Computed values

| formula | space group | case | functional | remark | theoretical Eg [eV] | experiment |
|---|---|---|---|---|---|---|
| Cs₂RuF₂I₃Br | Fmm2 | - | HSE06 | - | 1.9 | - |
| BaNCOI | Pnma | (001) surface, 11.8 Å film | r²SCAN | - | 4.7 | - |
| SrCo₂Ga₅ (100) | Immm | 9.9 Å thick layer | HSE06 | - | 0.0 | - |
| MgHfNi₂Bi₂ | I4̄2d | - | PBEsol | - | 0.0 | - |
| VZn₃Ga₃ | R3̄m | - | HSEsol | - | 0.0 | - |
| ZnCd₃SSe₂Te | Amm2 | - | r²SCAN | - | 0.4 | - |
| NaTl₂CrCl₆ (112̄0) | P3̄m1 | 13.8 Å thick layer | HSE06 | - | 3.9 | - |
| CaEuPBr | P2/m | - | HSE06 | - | 0.6 | - |
| La₁₂PdAuIn₄ | P6̄2m | - | r²SCAN | - | 0.0 | - |
| Cs₃RbNa₂As₂ (112̄0) | P3m1 | 5.4 Å thick layer | r²SCAN | - | 0.2 | - |
| tolovkite (IrSbS) | P2₁3 | (001) slab, 15.1 Å thick layer | HISS | - | 1.3 | - |
| TiNbAlN (112̄0) | P6̄m2 | 4.5 Å thick layer | r2SCAN+SOC | - | 0.0 | - |
| ZnMoO4 | P21/c | (010) surface, 10.2 Å film | HLE17 | - | 3.8 | bulk ZnMoO4 (wolframite, P2/c): band gap 3.22 eV |
| MoCr₃Rh₄ (100) | I4/mmm | 3.7 Å thick layer | r²SCAN | not the ground state; doubtful | 0.0 | - |
| Ti2CSb | P63/mmc | (10-10) surface, 13.9 Å film | r2SCAN+SOC | - | 0.0 | - |
| Nb₃Ru | - | (010)-oriented film, ≈9-Å-thick layer, film plane {110} in the underlying cubic frame, outermost Nb exchanged for Mo | r²SCAN | - | 0.0 | - |
| SrAu₃ | R3̄m | - | HISS | - | 0.0 | - |
| Cs4Ba2Cl4IBr3 | Amm2 | - | HSE06 | - | 5.0 | - |
| BaSrMgSi₂O₇ | P2₁ | - | HSE06 | - | 6.3 | - |
| RbSrCl₃ | Pnma | - | HISS | - | 7.4 | - |
| ScAgSn (112̄0) | P6̄m2 | 7.0 Å thick layer | WC | - | 0.0 | - |
| HgZn₄Te₅ (112̄0) | R3m | 8.7 Å thick layer | PBEsol | - | 1.4 | - |
| HfTaS₂Se₂ | Cm | 2D form, 1 ML | r2SCAN+rVV10 | - | 0.0 | - |
| Sc₃AlAs₄S₁₆ | I4̄ | - | GW (G0W0@PBEsol) | - | 2.8 | - |